Computed values

Crystal	Symmetry	Case	Theory	Result
Co$_{5}$Ni	P$\bar{6}$2m	neutral vacant nickel site, supercell size: 36 atoms	PBEsol+DMFT	long-time d-shell moment in the paramagnet (maximum over sites) 0.814 μ_B; max. instantaneous d moment 1.631 μ_B
TiTaMn$_{4}$	F$\bar{4}$3m	-	PBEsol+DMFT	long-time d-shell moment in the paramagnet (maximum over sites) 0.804 μ_B; max. instantaneous d moment 2.174 μ_B
SrRhAl$_{4}$Si$_{2}$	P4/mmm	mercury substitutional on aluminum, substitution level 1/16	PBEsol+DMFT	long-time d-shell moment in the paramagnet (maximum over sites) 0.040 μ_B; max. instantaneous d moment 1.074 μ_B
YV$_{2}$Al$_{4}$(101) slab	I4/mmm	d$_{slab}$ = 4.1 Å	PBEsol+DMFT	long-time d-shell moment in the paramagnet (maximum over sites) 0.968 μ_B; max. instantaneous d moment 2.108 μ_B; quasi-particle mass in units of the bare band mass 1.664